Computed values

Task: estimate the G₀W₀@HSE06 result for ZnFeO2 [Amm2].
Answer: G0W0/HSE06 lowest spin-allowed direct bandgap 1.37 eV, CBM exchange splitting (G0W0, HSE06 starting point) 0.00 eV, G₀W₀(HSE06) fundamental gap 1.25 eV and valence band edge spin splitting (HSE06+G0W0) 0.00 eV

Q: What does G₀W₀@HSE06 give for rhombohedral lithium copper oxide LiCuO2 [R-3m]?
A: The G0W0/HSE06 lowest spin-allowed direct bandgap is 3.21 eV, the CBM exchange splitting (G0W0, HSE06 starting point) is 0.00 eV, the G₀W₀(HSE06) fundamental gap is 3.01 eV and the valence band edge spin splitting (HSE06+G0W0) is 0.00 eV.

Q: What does G₀W₀@HSE06 give for monoclinic tantalum molybdenum oxide TaMoO5 [C2/c]?
A: The G0W0/HSE06 lowest spin-allowed direct bandgap is 1.82 eV, the CBM exchange splitting (G0W0, HSE06 starting point) is 0.29 eV, the G₀W₀(HSE06) fundamental gap is 1.76 eV and the valence band edge spin splitting (HSE06+G0W0) is 1.35 eV.

Task: estimate the G₀W₀@HSE06 result for rhombohedral iron aluminum vanadium oxide Fe2AlVO6 [R3].
Answer: G0W0/HSE06 lowest spin-allowed direct bandgap 2.78 eV, CBM exchange splitting (G0W0, HSE06 starting point) 0.27 eV, G₀W₀(HSE06) fundamental gap 2.67 eV and valence band edge spin splitting (HSE06+G0W0) 1.62 eV

Task: estimate the G₀W₀@HSE06 result for monoclinic copper cadmium oxide Cu2Cd3O5 [C2/c].
Answer: G0W0/HSE06 lowest spin-allowed direct bandgap 1.64 eV, CBM exchange splitting (G0W0, HSE06 starting point) 0.18 eV, G₀W₀(HSE06) fundamental gap 1.46 eV and valence band edge spin splitting (HSE06+G0W0) 0.64 eV

Q: What does G₀W₀@HSE06 give for monoclinic Ba2SrY2Cu2PtO10 [C2/m]?
A: The G0W0/HSE06 lowest spin-allowed direct bandgap is 4.47 eV, the CBM exchange splitting (G0W0, HSE06 starting point) is 0.00 eV, the G₀W₀(HSE06) fundamental gap is 4.34 eV and the valence band edge spin splitting (HSE06+G0W0) is 0.00 eV.